First-principles data

Compound & Case & Theory & Remark & Result \\
\hline
clean (001) surface of InAs in the β2(2×4) structure & reaction PH2C(CH3)3(g) → PHC(CH3)3* + H* (dissociative adsorption; PHC(CH3)3 goes to the In atom and H to the As atom) at a threefold atom at the trench's edge and the dimer atom that it bears (bare In and bare As), A = 2.96 nm² per surface cell & transition-state theory on RPBE//r2SCAN+rVV10 & r2SCAN+rVV10 missed its lab check on barriers & log10 k$_{ads}$→TS (k in s⁻¹) at 400 °C 5.2 \\
hydroxylated α-Al2O3(0001), with 15.3 bridging OH per nm² & reaction O-H* + O-Ga(OH)2* → (O)2Ga(OH)* + H2O (condensation; following O-H* + GaMe3 → O-GaMe2* + CH4 and then O-GaMe2* + H2O → O-GaMe(OH)* + CH4 and then O-GaMe(OH)* + H2O → O-Ga(OH)2* + CH4; the grafted Ga is bonded to one O and one OH of the surface), 1.37 nm² cell & transition-state theory on HSE06-D3(BJ)//r2SCAN+rVV10 & not checked against measurements; the products lie above the transition state & log₁₀(k/s⁻¹) for barrier crossing at 100 °C 2.2; log₁₀(k/s⁻¹) for barrier crossing at 200 °C 4.4; log₁₀(k/s⁻¹) for barrier crossing at 300 °C 5.8; log₁₀(k/s⁻¹) for barrier crossing at 400 °C 6.8 \\